Simulation summary

| Crystal | Symmetry | Method | Bulk modulus B0 [GPa] | observed |
|---|---|---|---|---|
| Pr₄MgNi | #216 | DFT (r2SCAN) | 43 | - |
| ZnPt₂Ru₃O₁₂ | #35 | DFT (r2SCAN) | 237 | - |
| TiPt₇ | #139 | DFT (r2SCAN) | 260 | - |
| CaGe | #63 | DFT (r2SCAN) | 52 | - |
| ordered ZrSe₁.₅S₁.₅ | #6 | DFT (r2SCAN) | 30 | - |
| Y₄HfN₅ | #12 | DFT (r2SCAN) | 187 | - |
| Li₁₆Ni₄MoO₄(PO₄)₇ | #1 | r2SCAN+U | 50 | - |
| Rb₃Bi₂V₃O₁₂ | #15 | DFT (r2SCAN) | 41 | - |
| Ca₂Cu₆Pt₇AuO₂₄ | #2 | r2SCAN+U | 211 | - |
| InAlO3 | R3c | DFT (r2SCAN) | 191 | - |
| Re₅B₆ | #194 | DFT (r2SCAN) | 361 | - |
| Cs₉SbTe₃ | #221 | r2SCAN+rVV10 | 12 | - |
| LiSbS₂ | #148 | r2SCAN+D4 | 26 | - |
| Ti₂AlN | #194 | DFT (r2SCAN) | 168 | bulk modulus = 169 GPa (MAX phase) |
| MnCo2Pt3 | Cmmm | DFT (r2SCAN) | 196 | - |
| TaIrGe | #216 | DFT (r2SCAN) | 219 | - |
| NaMoO₃ | #62 | DFT (r2SCAN) | 141 | - |
| Zn3CrN4 | Pmn21 | DFT (r2SCAN) | 169 | - |
| K4Sc14Se21 | C2/m | DFT (LDA) | 44 | - |
| Pa₂Ni₉P | #47 | DFT (r2SCAN) | 204 | - |
| Ca₃Hf₅C₅O₃ | #123 | DFT-PBEsol | 180 | - |
| Sc₄V₃SiO₁₆ | #21 | r2SCAN+U | 164 | - |
| Tm₆ZnSb₂ | #189 | DFT-PBEsol | 67 | - |
| Sr₁₂GeAs₃N₄ | #11 | DFT (r2SCAN) | 50 | - |